Simulation summary

With r2SCAN, we obtain for In2Al3P4Sb in No. 1 a hole mass (harmonic mean over directions) of 0.282 m_e, a highest zone-centre vibration of the computed cell of 429.1 cm⁻¹ and an energy of mixing from In5P4Sb and Al5P4Sb in the I-4 structure of 3.982 meV/atom.
Calculations on Co2VTiSb2 in No. 115 with PBEsol yield a volume of 16 Å³/atom.
With PBEsol, we obtain for Mg2PtPd in P4/mmm a lowest optical phonon at the zone centre (negative if imaginary) of 96.32 cm⁻¹.
Calculations on MnPdLaGe2 in No. 119 with LDA yield a volume of 18 Å³/atom.
Calculations on CoMn in No. 51 (at a pressure of 2 GPa) with HSE06 yield a density of states within about 0.2 eV of the Fermi level of 0.428 states/eV per atom and a mean Fermi velocity of 5.771 10⁵ m/s.
Calculations on Al6PAs4Sb in No. 156 with r2SCAN (remark: without LO-TO splitting) yield a highest zone-center phonon of 436 cm-1.
Calculations on In2AuAgS4 in No. 82 with HSE06 yield a theoretical smallest direct gap of 0.908 eV.
Calculations on In4NPSbAs in No. 82 with PBEsol yield an elastic constant C44 of 40.34 GPa, a highest zone-centre vibration of the computed cell of 477.0 cm⁻¹, an energy of mixing from In4NPAs2 and In4NPSb2 in the I-4 structure of -3.146 meV/atom, a Poisson's ratio (Hill average) of 0.312, a Vickers hardness (empirical estimate) of 4.355 GPa and a longitudinal speed of sound in a polycrystal of 4.252 km/s.
With HSE06, we obtain for Sn2NaCsO3 in No. 5 a theoretical smallest direct gap of 2.509 eV.
Calculations on GaLi4Br5 in No. 87 with rev-vdW-DF2 yield a hole mass (harmonic mean over directions) of 0.504 m_e.
Calculations on Ga3N2As in No. 156 (biaxially strained by +2% in the (10-10) plane, cell otherwise fixed) with HSEsol yield a density of states within about 0.4 eV of the Fermi level of 0.066 states/eV per atom, an energy relative to the unstrained cell of 11.09 meV/atom and a mean in-plane stress, positive in tension of 5.996 GPa.
Calculations on Mg3ZnTi2O8 in R-3m with HLE17 yield a hole mass (harmonic mean over directions) of 1.788 m_e.